Calculated properties

formula, space group, case, functional, remark, result
quartz (silicon(IV) oxide), P3221, "Zr on the Si site next to Ge on the Si site (ZrSi–GeSi), net spin 0 μB at charge 0 and 1 μB at charge -1", HISS, the same atoms are lower as another defect; the pair isn't bound at some charges; one vibration describes it poorly; such values missed their lab check, "Huang–Rhys factor in charge state 0, starting from the geometry of charge state -1 160; ħΩ (charge 0, 0/-1 configuration coordinate) 20 meV; ħΩ (charge -1, 0/-1 configuration coordinate) 23 meV; emission FWHM at 0 K for hole capture in charge state -1 0.66 eV"
amorphous indium gallium zinc oxide with an atomic ratio of In:Ga:Zn = 1:3:2, -, "O atom (bonded to 2 In and 1 Ga; to 2 In and 2 Ga without the defect; 3.89 Å from the defect) at an O vacancy holding one H (charge -1; as H on metal; the missing O was bonded to 2 Ga and 1 Zn; nearest metals Ga at 1.5 Å, Ga at 1.6 Å, Zn at 2.0 Å, Ga at 3.5 Å and Zn at 3.5 Å)", HSE06 on r2SCAN geometries, "such values missed their lab check; a learned potential made the glass; metals trap two of the electrons, and in HSE06 such forms are almost never as stable as charge +1; the sign means little, as η is near 1", electric quadrupole coupling constant C_Q of the O-17 nucleus 3.67 MHz
the reaction CH3* → CH2* + H* on Si-terminated PtSi(011) (axes b < a < c) precovered with 3.8 CH3 per nm², -, 1.58 nm² cell, rev-vdW-DF2, -, "d(C–H) at the transition state for the bond being cleaved 1.77 angstrom; ν_imag of the transition state (magnitude, slab frozen) 686 cm-1; transition-state net Bader charge of the adsorbate -0.69 e; E_ZPE(TS) − E_ZPE(IS) -0.12 eV"
non-crystalline Ga-Zn oxide of metal composition Ga:Zn = 5:1, -, "O atom (bonded to 3 Ga at 1.87 to 2.06 Å), defect-free, quenched sample 3", DFT-r2SCAN, such values missed their lab check; a learned potential made the glass, electric quadrupole coupling constant C_Q of the O-17 nucleus 4.99 MHz; asymmetry parameter of the nuclear quadrupole interaction 0.10
magnesium monoxide (MgO), -, "Li on the Mg site next to Ga on the Mg site (LiMg–GaMg), charge 0", DFT-r2SCAN, -, net atomic charge from Bader analysis for one Mg atom 4.4 Å from the center of the defect 1.67 e
one Nb atom on free-standing monolayer 1H-MoTe2 with one Mo vacancy, -, -, r2SCAN+rVV10, this method missed its lab check, "depth of the deepest binding site below the free-atom energy (positive if bound) 11.14 eV; energy at the penetration transition state, referenced to the free atom -3.98 eV; energy at the most stable site relative to bulk Nb -4.38 eV; energy relative to bulk Nb at the transition state for passing through 2.78 eV; most favourable site energy, adatom on the perfect sheet taken as zero -8.98 eV; energy at the top of the pass-through path measured from the adatom state on the pristine monolayer -1.82 eV"
A-lanthanum sesquioxide, -, "Al on the La site next to Al on the La site (AlLa–AlLa), charge 0", DFT-r2SCAN, "such values missed their lab check, which had only other elements", "La 3d ΔBE (initial state, defective minus perfect crystal, 4-atom average at 3.4 Å from the defect center) 0.14 eV"
protonolysis reaction SiBr4(g) + CH3CH2OH(g) → SiBr3OCH2CH3(g) + HBr(g), -, -, transition-state theory with Eckart tunneling on PBE0-D3(BJ)//ωB97X-D3(BJ), "the same calculation in ωB97M-V missed its lab check on rates; part of the path wasn't followed, so the barrier may be higher", log₁₀[k_∞(100 °C)/(cm³ molec⁻¹ s⁻¹)] -22.0; log₁₀[k_∞(200 °C)/(cm³ molec⁻¹ s⁻¹)] -20.5; log₁₀[k_∞(300 °C)/(cm³ molec⁻¹ s⁻¹)] -19.5; log₁₀[k_∞(400 °C)/(cm³ molec⁻¹ s⁻¹)] -18.8
Ru2Al3, I4/mmm, "free-standing [100] NW (diameter 0.63 nm), 7 atoms per repeat, as Al4Ru3, 300 K, current along the wire", PBEsol on rescaled r2SCAN geometries, "not checked against measurements; its moments gain little, and may vanish with more k-points", ballistic conductance 4.10 G₀; ballistic conductance per unit area 1.04 ×10¹⁵ S/m²; ballistic conductance per area normalized to the bulk value 2.11; electrical conductivity normalized to the bulk value for the same constant relaxation time 1.03; majority-spin fraction of the ballistic conductance 45 %
amorphous In-Ga oxide (In:Ga = 1:2), -, "Ga atom (bonded to 4 O; to 5 O without the defect; 3.70 Å from the defect) at interstitial H (charge +1; as a hydroxyl; nearest metals Ga at 2.4 Å, In at 2.6 Å, In at 2.7 Å, In at 2.9 Å and Ga at 3.1 Å)", HSE06 on r2SCAN geometries, such values missed their lab check; a learned potential made the glass, ⁷¹Ga NMR quadrupolar coupling parameter C_Q -13.2 MHz
Al(N(CH3)3) adsorbed on Al-terminated Ni2Al3(10-11), -, -, optB88-vdW//rev-vdW-DF2, the same calculation in rev-vdW-DF2 missed its lab check, "formation energy taking Al(s), CH4(g), NH3(g) and H2(g) as the reference states 1.39 eV"
clean (111) surface of aluminum, -, "N atom (bonded to O and N) of intact adsorbed N2O, coverage 0.91 per nm²", PBEsol ΔSCF on r2SCAN+rVV10 geometries, "not checked against measurements; at best metastable, as a reacted form is lower", "core-level N 1s binding-energy shift (relative to N bonded to N and O in gaseous N2O, after adding the adsorbate-free surface's work function) -9.38 eV"